DFT results

Formula, Space group, Theory, Ce site magnetic moment without the 4f moments on Er [μ_B]
cerium erbium selenide (CeErSe3), "Cmcm, No. 63", r2SCAN+rVV10, 0.99